First-principles data

crystal; symmetry; case; functional; remark; density of electronic states g(E) within roughly 0.4 eV on either side of the Fermi level [states/eV per atom]
D024 TiPt3; -; substitutional calcium impurity at the platinum site (site 2 of 2), 1 out of 24; hybrid DFT (HSE06); -; 0.304
Mg2ZrPt9; P4/mmm, tetragonal; neutral magnesium vacancy, calculated in a cell of 24 atoms; hybrid DFT (HSE06); -; 0.617
Y3Rh3In2; P63/mcm, hexagonal; neutral yttrium vacancy, calculated in a cell of 32 atoms; r2SCAN+SOC; -; 0.596
AuIn2; Fm-3m; Ga substituting for In, 1 in 16; DFT (r2SCAN); doubtful; 0.301
Nb2Mo2C3; C2/m, monoclinic; substitutional hafnium impurity at the niobium site, 1 out of 8; HISS+SOC; -; 0.299
MnFeGa12; Amm2, orthorhombic; substitutional zinc impurity at the gallium site (next to 1 Fe and 10 Ga), 1 out of 24; AM05; doubtful: the cells may differ in a second way, such as a distortion that only some of them made, so their differences needn't come from the stated change; 0.346
VMoMn4; F-43m, cubic; substitutional titanium impurity at the manganese site, 1 out of 16; DFT (PBEsol); -; 1.441
rock-salt InP; Fm-3m; N substituting for P, 1 in 16; DFT (r2SCAN); -; 0.388
Sr4TiCoO8; Cmmm, orthorhombic; -; SOGGA; doubtful: the average over energy may be far from the value at the Fermi level itself, and can even change the other way; 0.324
TaIr5Al4; P4/mmm, tetragonal; neutral tantalum antisite on the aluminum site (site 1 of 2), calculated in a cell of 40 atoms; DFT (r2SCAN); -; 0.218
Ta5WC6; C2/m, monoclinic; neutral tantalum vacancy (site 3 of 3), calculated in a cell of 36 atoms; hybrid DFT (HSE06); -; 0.209
In3GaPSb3; R3m; -; DFT (r2SCAN); -; 0.047
TiRuGe; Pnma; -; DFT (r2SCAN); -; 0.458
AgCuPS4; I-4; -; r2SCAN+D4; -; 0.554
LaSc2NO2; P-3m1, trigonal; neutral nitrogen vacancy, calculated in a cell of 24 atoms; DFT (r2SCAN); -; 0.340
Sn2Ge5Si; Pm; As substituting for Sn (next to 2 Ge and 2 Si), 25% As; DFT-LDA; -; 0.207